Calculated properties

- NbRb3SeTe3 in R3m, rhombohedral: HSE06 hybrid DFT computed smallest direct gap 1.914 eV
- Zn3CdS3Se in R3m, rhombohedral: SOGGA volume 21.1 Å³/atom
- InCu2BS4 in I-4, tetragonal: DFT (PBEsol) transverse speed of sound in a polycrystal 2.864 km/s, elastic Debye temperature 371.1 K
- MgZn3Se4 in Amm2: r2SCAN meta-GGA hole mass (harmonic mean over directions) 0.517 m_e, highest zone-centre vibration of the computed cell 314.8 cm⁻¹, energy of mixing from MgSe and ZnSe in the P42/mnm structure 11.59 meV/atom